Simulation summary

Crystal	System	Functional	Remark	Result
AlN(101̄0) with one NH₂ adsorbed at each top-layer Al site and one H at each top-layer N site	Si atom (bonded to 2 H and 2 Cl, and to 2 N of the surface) of intact adsorbed SiH2Cl2, coverage = 1.08/nm2	r2SCAN ΔSCF on r2SCAN+rVV10 geometries	not checked against measurements; partly dissociated, with a bond stretched by over 18%	chemical shift of the silicon 2p3/2 binding energy relative to Si with 2 H and 2 Cl neighbours in SiH₂Cl₂ vapour -3.65 eV; initial-state effect on the Si 2p3/2 XPS shift from Si bound to 2 H and 2 Cl in the free SiH₂Cl₂ molecule -2.07 eV; final-state (relaxation) contribution to the Si 2p3/2 binding-energy shift vs Si bound to 2 H and 2 Cl in gaseous SiH₂Cl₂ -1.58 eV
bare hexagonal La2O3(0001)	Si atom (in C3H9Si; bonded to 3 C, and to O of the surface) of reacted SiHMe3 (split into C3H9Si (on O) and H (on La)), coverage 0.83 per nm²	r2SCAN ΔSCF on r2SCAN+rVV10 geometries	not checked against measurements; other products may be lower; a little less sure, as it converged slowly	core-level Si 2p3/2 binding-energy shift (relative to Si bonded to H and 3 C in gaseous SiHMe3) -0.54 eV; final-state (screening) part of the Si 2p3/2 shift (relative to Si bonded to H and 3 C in gaseous SiHMe3) -1.12 eV
Cu(111) (clean surface)	Si atom (bonded to 4 O) of intact adsorbed Si(OEt)4, coverage = 0.67/nm2	r2SCAN ΔSCF on r2SCAN+rVV10 geometries	not checked against measurements	core-level Si 2p3/2 binding-energy shift (relative to Si bonded to 4 O in gaseous Si(OEt)4, after adding the adsorbate-free surface's work function) 0.40 eV; initial-state part of the Si 2p3/2 shift (relative to Si bonded to 4 O in gaseous Si(OEt)4, after adding the adsorbate-free surface's work function) 2.09 eV; final-state (screening) part of the Si 2p3/2 shift (relative to Si bonded to 4 O in gaseous Si(OEt)4, after adding the adsorbate-free surface's work function) -1.69 eV
bare (101̄0) facet of hexagonal wurtzite ZnO	Si atom (in H2ISi; bonded to 2 H and I, and to O of the surface) of reacted SiH2I2 (split into H2ISi (on O and Zn) and I (on Zn)), coverage = 0.75/nm2	HSE06 ΔSCF on r2SCAN+rVV10 geometries	not checked against measurements; other products may be lower	chemical shift of the silicon 2p3/2 binding energy relative to Si with 2 H and 2 I neighbours in SiH₂I₂ vapour -0.94 eV
gaseous methylsilane (SiH3Me)	Si atom (bonded to 3 H and C), isolated gas-phase molecule	all-electron r2SCAN ΔSCF on r2SCAN+rVV10 geometries	-	XPS chemical shift of Si 2p3/2 vs. Si bonded to 4 H in SiH₄(g) -0.47 eV
hydroxylated monoclinic ZrO₂ (1̄11) facet with 4.5 μ-OH groups per nm²	Si atom (bonded to H and 3 N) of intact adsorbed SiH(NMe2)3, coverage = 0.75/nm2	HSE06 ΔSCF on r2SCAN+rVV10 geometries	not checked against measurements; a bond of the surface opens	Si 2p3/2 XPS binding-energy shift relative to Si bonded to H and 3 N in SiH(NMe2)3 vapour 0.31 eV
TiN(111) with a complete NH monolayer at the would-be N positions	Si atom (in C4H13N2Si; bonded to H and 2 N, and to N of the surface) of the adsorbed product of the step N-H* + SiH(NMe2)3 → N-SiH(NMe2)2* + HNMe2, coverage = 1.08/nm2	RPBE ΔSCF on r2SCAN+rVV10 geometries	not checked against measurements; an idealized termination; the product may have lower forms; the hole is probably overscreened in this small cell	core-level Si 2p3/2 binding-energy shift (relative to Si bonded to H and 3 N in gaseous SiH(NMe2)3, after adding the adsorbate-free surface's work function) -2.25 eV
bare MgO(100)	Si atom (bonded to H and 3 Cl, and to O of the surface) of intact adsorbed SiHCl3, coverage 0.71 per nm²	r2SCAN ΔSCF on r2SCAN+rVV10 geometries	not checked against measurements; a bond of the surface opens	ΔBE(Si 2p3/2) vs. Si bonded to H and 3 Cl in SiHCl₃(g) -2.41 eV; initial-state term of the Si 2p3/2 core-level binding-energy shift relative to Si with one H and 3 Cl neighbours in gaseous SiHCl₃ -1.31 eV; ΔE_FS(Si 2p3/2) relative to Si bonded to H and 3 Cl in gaseous SiHCl₃ -1.10 eV
(1̄11)-oriented monoclinic HfO₂ after surface hydroxylation (2.3 × 10¹⁴ terminal and 2.3 × 10¹⁴ bridging OH groups/cm²)	Si atom (bonded to 2 H and N, and to 2 O of the surface) of intact adsorbed SiH3(NEt2), coverage = 0.76/nm2	HSE06 ΔSCF on r2SCAN+rVV10 geometries	not checked against measurements	core-level Si 2p3/2 binding-energy shift (relative to Si bonded to 3 H and N in gaseous SiH3(NEt2)) -0.26 eV
Cl-terminated Si(111) (one Cl per top-layer Si atom)	Si atom (in SiH3; bonded to 3 H, and to Si of the surface) of reacted Si2H6 (split into SiH3 (on Si) and ClH3Si (with Cl from the slab, with no bond to the surface)), coverage = 0.87/nm2	PBEsol ΔSCF on r2SCAN+rVV10 geometries	not checked against measurements; other products may be lower	chemical shift ΔE_b of the silicon 2p3/2 binding energy relative to silicon bonded to 3 hydrogen atoms and to silicon in Si₂H₆ vapour -1.48 eV
bare zinc-blende ZnS(110)	Si atom (bonded to 3 C and Cl) of intact adsorbed SiMe3Cl, coverage = 0.82/nm2	HSE06 ΔSCF on r2SCAN+rVV10 geometries	not checked against measurements	Si 2p3/2 BE shift referenced to Si attached to 3 C and one Cl in chlorotrimethylsilane vapor 0.00 eV
hydroxylated (0001) surface of α-Al₂O₃ with a bridging OH density of 15.3 nm⁻²	Si atom (in SiH2; bonded to 2 H, and to 2 O of the surface) of the adsorbed product of the step O-H* + O-SiH3* → (O)2SiH2* + H2 (earlier: SiH3(NiPr2) binds at O-H and loses NiPr2 as HNiPr2), coverage = 0.73/nm2	PBEsol ΔSCF on r2SCAN+rVV10 geometries	not checked against measurements; the product may have lower forms	Si 2p3/2 photoelectron binding-energy shift ΔE_b, taking Si bonded to 3 H and N in gaseous SiH₃(NiPr₂) as zero -1.00 eV
clean β-Si₃N₄(0001) surface	Si atom (in C6H14NSi; bonded to 2 H and N, and to N of the surface) of reacted SiH3(NiPr2) (split into C6H14NSi (on N and Si), H (on Si) and 2 × H (on N)), coverage = 0.67/nm2	HSE06 ΔSCF on r2SCAN+rVV10 geometries	not checked against measurements; the surface is metastable, as it has a lower form; other products may be lower	Si 2p3/2 photoelectron binding-energy shift ΔE_b, taking Si bonded to 3 H and N in gaseous SiH₃(NiPr₂) as zero 0.08 eV
bare TiO₂ anatase (101) surface	Si atom (bonded to H and 3 C) of intact adsorbed SiHMe3, coverage = 0.86/nm2	r2SCAN ΔSCF on r2SCAN+rVV10 geometries	not checked against measurements	core-level Si 2p3/2 binding-energy shift (relative to Si bonded to H and 3 C in gaseous SiHMe3) -0.13 eV; initial-state part of the Si 2p3/2 shift (relative to Si bonded to H and 3 C in gaseous SiHMe3) 1.08 eV; final-state (screening) part of the Si 2p3/2 shift (relative to Si bonded to H and 3 C in gaseous SiHMe3) -1.21 eV
α-cristobalite SiO₂(101) with 4.9 Q³ silanols/nm²	Si atom (in C6H15O6Si; bonded to 3 O, and to O of the surface) of the adsorbed product of the step O-Si(OEt)3* + O3 → O-Si(OEt)2(OCHMe-OOOH)* (earlier: Si(OEt)4 binds at O-H and loses OEt as EtOH), coverage = 0.61/nm2	PBEsol ΔSCF on r2SCAN+rVV10 geometries	not checked against measurements; the product may have lower forms	core-level Si 2p3/2 binding-energy shift (relative to Si bonded to 4 O in gaseous Si(OEt)4) 1.12 eV
H-terminated Si₀.₅Ge₀.₅(100)-(2×1) (one H per dimer atom)	Si atom (in C4H13N2Si; bonded to H and 2 N, and to Si of the surface) of the adsorbed product of the step Si-H* + SiH(NMe2)3 → Si-SiH(NMe2)2* + HNMe2, coverage = 0.82/nm2	r2SCAN ΔSCF on r2SCAN+rVV10 geometries	not checked against measurements; one random arrangement of the alloy; the product may have lower forms	Si 2p3/2 XPS binding-energy shift relative to Si bonded to H and 3 N in SiH(NMe2)3 vapour -1.22 eV; initial-state part of the Si 2p3/2 shift (relative to Si bonded to H and 3 N in gaseous SiH(NMe2)3) 0.70 eV; final-state (screening) part of the Si 2p3/2 shift (relative to Si bonded to H and 3 N in gaseous SiH(NMe2)3) -1.92 eV
0.25 ML O(fcc)/Ir(111)-(2×2)	Si atom (in C2H7NSi; bonded to H and N, and to O and Ir of the surface) of reacted SiH3(NMe2) (split into C2H7NSi (on Ir and O), H (on Ir) and OH (with O from the slab, with no bond to the surface)), coverage = 0.98/nm2	r2SCAN ΔSCF on r2SCAN+rVV10 geometries	not checked against measurements; other products may be lower	core-level Si 2p3/2 binding-energy shift (relative to Si bonded to 3 H and N in gaseous SiH3(NMe2), after adding the adsorbate-free surface's work function) -0.75 eV; initial-state part of the Si 2p3/2 shift (relative to Si bonded to 3 H and N in gaseous SiH3(NMe2), after adding the adsorbate-free surface's work function) 1.95 eV; final-state (screening) part of the Si 2p3/2 shift (relative to Si bonded to 3 H and N in gaseous SiH3(NMe2), after adding the adsorbate-free surface's work function) -2.70 eV
pristine GaN(101̄0)	Si atom (in Cl4Si2; bonded to 2 Cl and Si, and to N of the surface; one of 2 alike) of reacted Si2Cl6 (split into Cl4Si2 (on Ga and N) and 2 × Cl (on Ga)), coverage = 1.01/nm2	HSE06 ΔSCF on r2SCAN+rVV10 geometries	not checked against measurements; other products may be lower	chemical shift ΔE_b of the silicon 2p3/2 binding energy relative to silicon bonded to 3 chlorine atoms and to silicon in Si₂Cl₆ vapour -1.75 eV